W at the Σ27 (115)[1-10] symmetric tilt grain boundary in fcc Cu, substituting for Cu, 3.01 solute atoms per nm²; r²SCAN (remark: may depend on the cell's size); shortest W-W distance 2.53 Å; shortest W-Cu distance 2.65 Å; Bader charge of the W solute 0.41 e; expansion normal to the boundary, relative to the clean one 0.09 Å